According to detailed balance with unit sticking on rev-vdW-DF2, the SiH3F adsorbate on the Si termination of hexagonal MoSi2(10-11) (remark: this method missed its lab check on binding energies) has a log10 of the desorption rate constant in s⁻¹ (200 °C) of 12.3, a log10 of the desorption rate constant in s⁻¹ (300 °C) of 12.6 and a log10 of the desorption rate constant in s⁻¹ (400 °C) of 12.8. According to r²SCAN with semicore states, an O atom (bonded to 2 Ga and 2 Zn at 1.89 to 2.06 Å) in amorphous In-Ga-Zn oxide (In:Ga:Zn = 2:1:1) (defect-free, quenched sample 3) (remark: such values missed their lab check; a learned potential made the glass; the sign means little, as η is near 1) has a quadrupole coupling C_Q of ¹⁷O of -2.11 MHz. According to HSE06, a substitutional boron impurity at the oxygen site (BO) in t-ZrO2 (using elemental reference phases for the atomic chemical potentials) (remark: an unsure finite-size correction; not checked against measurements) has a formation energy with Fermi level in mid gap of -0.26 eV, a most stable charge with Fermi level in mid gap of 5 e and a formation energy with Fermi level at valence band top (charge +5) of -14.61 eV. According to LAK on r²SCAN geometries, an O atom (bonded to 2 In and 1 Ga; 3.51 Å from the defect) at an O vacancy holding one H (charge -1; as H on metal; the missing O was bonded to 1 In, 2 Ga and 1 Zn; nearest metals Ga at 1.3 Å, In at 1.7 Å, Zn at 2.7 Å, Ga at 3.1 Å and Zn at 3.3 Å) in amorphous In-Ga-Zn oxide (In:Ga:Zn = 2:1:3) (remark: such values missed their lab check; a learned potential made the glass; metals trap two of the electrons, and in HSE06 such forms are almost never as stable as charge +1) has a quadrupole coupling C_Q of ¹⁷O of 3.87 MHz. According to transition-state theory with Eckart tunneling on ωB97M-V//ωB97X-D3(BJ), the gas-phase protolysis Rh(cod)Cp + CH3OH → Rh(CH3O)(cod) + CpH (cod: 1,5-cyclooctadiene) (remark: this method missed its lab check on rates) has a log10 of the reaction probability per collision (100 °C, high-pressure limit) of -22.5, a log10 of the reaction probability per collision (200 °C, high-pressure limit) of -18.7, a log10 of the reaction probability per collision (300 °C, high-pressure limit) of -16.4 and a log10 of the reaction probability per collision (400 °C, high-pressure limit) of -14.8. According to r²SCAN+rVV10, (dimethylamino)dimethyl(octyl)silane adsorbed on amorphous Si3N4 film surface with NH2 and NH site densities of 4.3 and 4.3 nm⁻², respectively (lateral cell area: 2.33 nm²) (remark: not checked against measurements; one patch of a glass that a learned potential made; the slab has a lower form) has a molecular adsorption energy (negative if bound) of -1.10 eV. At the PBEsol level, polar orthorhombic (Pca21) ZrO2 with Ce on 6.25% of the cation sites ((111)-oriented film, ε = 0% (biaxial), one Zr30Ce2O64 special quasirandom structure, monodomain, x1 along the long cell axis, x3 along P referenced to fluorite) (remark: not checked against measurements) shows a piezoelectric constant e33 of -1.61 C/m², a piezoelectric constant e31 of -1.49 C/m², a piezoelectric constant e32 of -1.77 C/m², a piezoelectric constant e15 of -0.21 C/m² and a piezoelectric constant e24 of 0.78 C/m². According to PBE0-D3(BJ)/SMD//B3LYP-D4, aqueous Si-Ge scission with F⁻ as the etching species (SiH(GeH3)(SiH3)-GeH3 cluster for SiGe) (3 additional explicit H₂O, etchant at 1 mol L⁻¹, alternative pathway (associative) rather than the lowest found) (remark: this method missed its lab check; rough, as a constrained structure stands in for a saddle; ωB97M-V's barriers for Ge and SiGe are far above those from measured etch rates) has a Gibbs energy barrier at 25 °C (largest rise from the reactants or any minimum reached first) of 106.8 kJ/mol.